compound & case & theory & remark & core-level In 3d5/2 binding energy (from the vacuum level of the adsorbate-free surface, calibrated to one measured line) [eV] \\
\hline
bare amorphous InGaZnO4 & surface In atom (bonded to 4 O, and to O of the adsorbate; 1.1 Å below the adsorbate-free surface's top heavy atom) beside reacted acetic acid (split into C2H3O2 (on In and Zn) and H (on O)), coverage 0.86 per nm² & PBEsol ΔSCF on r2SCAN+rVV10 geometries & its lab check passed, but had no case like this; one small patch, and a learned potential made the glass; its calibration, in a metal, may not carry over; other products may be lower & 450.67 \\